Ru (P63/mmc), randomly placed Sb atoms on Ru sites, 12.0 per 100 lattice sites, atoms at rest, averaged over directions by r2SCAN + Kubo-Greenwood on PBEsol geometries -> residual resistivity 93.9 μΩ cm, residual resistivity per defect concentration 7.8 μΩ cm per % of sites
Rh (Fm-3m), randomly placed Ta atoms on Rh sites, 2.9 per 100 lattice sites, atoms at rest, averaged over directions by r2SCAN + Kubo-Greenwood on PBEsol geometries -> residual resistivity 7.9 μΩ cm, residual resistivity per defect concentration 2.7 μΩ cm per % of sites